Calculated properties

regular C-C bond with added NH near the interface of SiO2 on the polar faces of 4H-SiC (model 4), 1.1 Å from the SiO2/4H-SiC(0001) Si-face interface (interface 1), on the 4H-SiC side | TASK (remark: one site in one model; shallow levels aren't counted; a lower structure may be missing; the defect moves or rebonds away from this site; its depth differs with its charge) | stable charge with the Fermi level at the VBM of 4H-SiC 1 e | stable charge with the Fermi level at the CBM of 4H-SiC 0.00 e
initially bare Si0.5Ge0.5(100)-p(2×2) with buckled dimers after adsorption of 4.9 H per nm², reaction H(g) → H(surface), lateral cell area of 1.23 nm² | HSE06//r2SCAN+rVV10 (remark: r2SCAN+rVV10 missed its lab check on metals; one random arrangement of the alloy) | mean reaction energy (from zero up to this coverage) -3.10 eV
a-InGaZnO (In:Ga:Zn = 3:1:1), O atom (bonded to 3 In; 3.28 Å from the defect) at an O vacancy (charge 0; the missing O was bonded to 2 In and 1 Ga; nearest metals In at 1.6 Å, Ga at 1.7 Å, In at 2.2 Å, In at 3.1 Å and Zn at 3.5 Å) | r²SCAN (remark: not checked against measurements; a learned potential made the glass; with the core hole its sign may differ) | initial-state O 1s binding-energy shift (relative to its element's mean in the defect-free film) -0.39 eV | initial-state O 1s binding-energy shift (relative to the same atom without the defect) -0.10 eV
the aqueous cleavage of the Si-H bond of Si(SiH3)3-H (a cluster model of silicon) by HF2⁻, 1 further explicit water, etchant at 1 mol/L, associative path | LC-ωPBE-D3(BJ)/SMD//B3LYP-D4 (remark: this method missed its lab check; with so few waters the separated reactants lie too high, so the etchant seems too reactive) | Gibbs energy of the reactant complex relative to the separated reactants (25 °C) 36.3 kJ/mol | Gibbs energy of the first transition state relative to the separated reactants (Si-F forms, 25 °C) 79.4 kJ/mol | Gibbs energy of the intermediate relative to the separated reactants (adduct, 25 °C) 75.5 kJ/mol | Gibbs energy of the product complex relative to the separated reactants (25 °C) -20.9 kJ/mol